| crystal | space group | functional | remark | alloy formation enthalpy from the Imm2 parent compounds Mo3WS8 and Mo3WSe8 [meV/atom] |
|---|---|---|---|---|
| ordered Mo0.75W0.25Se1.5S0.5 | Cm | HSE06+D3(BJ) | doubtful: it includes the strain energy of another functional's geometry | 1.505 |